Computed values

Compound; Symmetry; Case; Functional; Remark; Isotope shift of the harmonic wavenumber (¹⁵N in place of ¹⁴N at an N 1.49 Å from the defect's B) [cm-1]
wurtzite gallium(III) nitride; P6_3mc; B at the Ga position neighboring Sc at the Ga position, charge +1, Cs symmetry, local vibrational mode: the 4th highest of 8, mostly of atoms other than the defect's B, in a phonon gap; r2SCAN meta-GGA; its lab check passed, but had no case like this; -8.1